Formula & System & Functional & Remark & Zn 2p chemical shift in binding energy, referenced to the average of all Zn sites in the defect-free film [eV] \\
\hline
amorphous InGaZnO4 & Zn atom (neighbours O at 1.86, 2.07 and 2.10 Å; H at 1.59 Å; nearest metal Ga at 2.72 Å; 1.59 Å from the defect) at interstitial H (charge -1; as H on metal; nearest metals Zn at 1.6 Å, Zn at 1.7 Å, Ga at 2.5 Å, Ga at 2.8 Å and In at 3.5 Å) & LAK ΔSCF on r2SCAN geometries & not checked against measurements; a learned potential made the glass; usually not the lowest form at this charge; includes a lasting rearrangement of the glass; without the cell's charged background, about 0.2 eV higher per unit of positive charge & 0.50 \\